First-principles data

We ran r2SCAN on NaSnSe2 (P-1) (no spin) and found that its calculated band gap is 1.6 eV.